Computed values

Compound, Symmetry, Theory, Remark, CsTlF3–CsInF3 mixing energy (Fm-3m endmembers as reference) [meV per atom]
Cs2TlInF6, Fm-3m, LDA, doubtful: the cell and its end members may not have kept one structure, -153.5